Computed values

Q: What does r2SCAN meta-GGA give for F at the Σ5 (310)/[001] symmetric tilt GB in body-centred cubic Mo (most stable interstitial site, one solute atom per 0.78 nm²) (remark: this method missed its lab check)?
A: The energy of the segregated solute minus that of the solute on a substitutional site in bulk Mo is -2.37 eV.